Calculated properties

[optB88-vdW//rev-vdW-DF2] CH3O-covered Ir(100), simulation cell of 1.19 nm² in the surface plane: Ē_f per adsorbate (θ = 0.8 nm⁻², zero of energy: CH4(g), H2O(g), H2(g)) = 0.51 eV, Ē_f per adsorbate (θ = 2.5 nm⁻², zero of energy: CH4(g), H2O(g), H2(g)) = 0.51 eV, Ē_f per adsorbate (θ = 4.2 nm⁻², zero of energy: CH4(g), H2O(g), H2(g)) = 0.55 eV, Ē_f per adsorbate (θ = 5.0 nm⁻², zero of energy: CH4(g), H2O(g), H2(g)) = 0.57 eV, Ē_f per adsorbate (θ = 6.7 nm⁻², zero of energy: CH4(g), H2O(g), H2(g)) = 0.60 eV, Ē_f per adsorbate (θ = 7.6 nm⁻², zero of energy: CH4(g), H2O(g), H2(g)) = 0.73 eV
[r2SCAN+rVV10//rev-vdW-DF2] adlayer of atomic Al on Al-terminated D023-ZrAl3(110), simulation cell of 1.47 nm² in the surface plane (remark: not checked against measurements; lies above a mixture of thinner and denser layers in rev-vdW-DF2): ΔE_f per adsorbate at 4.1 nm^-2 vs. Al(s), mean = 0.14 eV, ΔE_f per adsorbate at 6.1 nm^-2 vs. Al(s), mean = 0.14 eV, ΔE_f per adsorbate at 8.2 nm^-2 vs. Al(s), mean = 0.09 eV, ΔE_f per adsorbate at 10.2 nm^-2 vs. Al(s), mean = 0.08 eV, ΔE_f per adsorbate at 12.2 nm^-2 vs. Al(s), mean = 0.05 eV, ΔE_f per adsorbate at 14.3 nm^-2 vs. Al(s), mean = 0.07 eV
[r2SCAN+rVV10//rev-vdW-DF2] B/Rh(100) adlayer system with atomic B, simulation cell of 1.16 nm² in the surface plane (remark: the surface itself rearranges; may be far too high, as forms that rebuild the surface were set aside): integral formation energy per adsorbate at 23.2 nm⁻², BH3(g)/H2(g) references = -1.60 eV